{"formula": "Mo3WTe8", "case": "sheet", "xc": "PBEsol", "remark": "doubtful: the cell and its end members may not have kept one structure", "alloy formation energy referenced to the corresponding MoTe₂ and WTe₂ sheets [meV atom⁻¹]": -0.852}
{"formula": "SnGeSi₄O₁₂", "sg": "#5", "xc": "PBE", "mean separation ⟨d⟩ between tin and its 6 closest neighbors [Å]": 2.079, "mean separation ⟨d⟩ between germanium and its 6 closest neighbors [Å]": 1.957}
{"formula": "ordered In₀.₅Ga₀.₅Se", "sg": "#164", "case": "isolated sheet, 2 monolayers", "xc": "LDA", "E_vac − E_CBM [eV]": 4.80}
{"formula": "Hf₂CN", "sg": "#123", "xc": "PBEsol", "density [g cm⁻³]": 13.52, "mean nearest-neighbor separation [Å]": 2.272, "mean separation ⟨d⟩ between carbon and its 6 closest neighbors [Å]": 2.274, "mean separation ⟨d⟩ between nitrogen and its 6 closest neighbors [Å]": 2.274}
{"formula": "SnSSe", "sg": "P2/m", "case": "Te substituting for Se, 1 in 8", "xc": "r²SCAN+rVV10", "remark": "doubtful: it includes the strain energy of another functional's geometry", "substitution energy [eV]": 0.62}
{"formula": "FeTe", "sg": "#67", "case": "Ga_Fe, biaxial ε_∥ = -2.4% on (001), doping level 1/16", "xc": "MACE-MPA-0 (machine-learned potential)", "remark": "doubtful: it includes the strain energy of another functional's geometry", "substitution energy [eV]": 0.13}
{"formula": "ordered Si₀.₅Sn₀.₁₂₅Ge₀.₃₇₅", "sg": "#215", "xc": "PBE", "VRH shear modulus G [GPa]": 49.37, "polycrystalline Young's modulus (Hill) [GPa]": 119.2, "enthalpy of mixing ΔH_mix from the F4̄3m end members SiSn and SiGe [meV atom⁻¹]": 29.21, "Poisson's ratio (Voigt–Reuss–Hill average)": 0.207, "Vickers hardness (empirical model) [GPa]": 7.454, "longitudinal acoustic velocity (polycrystalline average) [km/s]": 5.788}
{"formula": "NaBiO2", "sg": "P21/m", "case": "(001) surface, 6.5 Å film", "xc": "PBE", "remark": "doubtful: the cells may differ in a second way, such as a distortion that only some of them made, so their differences needn't come from the stated change", "VBM depth below vacuum [eV]": 4.32}
{"formula": "MnFeCo2P2", "sg": "Pmn21", "xc": "r2SCAN", "remark": "doubtful: it includes the strain energy of another functional's geometry", "formation energy [eV per atom]": -0.54}
{"formula": "ordered GaTe₀.₇₅S₀.₂₅", "sg": "#156", "case": "ε_biaxial = -2%, strain plane (0001)", "xc": "PBE+D3(BJ)", "lattice parameter along the a axis [Å]": 3.895, "lattice constant c [Å]": 16.45}
{"formula": "SiC2N4", "sg": "Pn-3m", "xc": "r2SCAN", "mean atomic volume [Å³ per atom]": 20.9}
{"formula": "BaSrZrSnO6", "sg": "Pmmm", "xc": "MACE-MPA-0 (machine-learned potential)", "maximum phonon frequency at Γ (simulation cell) [cm⁻¹]": 717.5}
{"formula": "ordered GeS₀.₅Te₀.₅", "sg": "#160", "case": "(112̄0) face, d_slab = 10.0 Å", "xc": "PBEsol", "VBM depth below vacuum [eV]": 4.71}
{"formula": "rutile GeO2", "sg": "P42/mnm", "case": "(001) surface, 5.8 Å film", "xc": "PBEsol", "remark": "doubtful: it includes the strain energy of another functional's geometry", "E_surf [J/m2]": 1.79}
{"formula": "ordered Sn₀.₂₅Si₀.₂₅Ge₀.₅", "sg": "#8", "xc": "LDA", "mean atomic volume [Å³ per atom]": 23.8}
{"formula": "Co₃Al₂GeO₈", "sg": "#44", "case": "neutral Vac_O (next to 2 Al and 2 Co), 28-atom cell, μ_i = μ_i(pure element)", "xc": "r2SCAN", "remark": "doubtful: it includes the strain energy of another functional's geometry", "E_form [eV]": 5.22}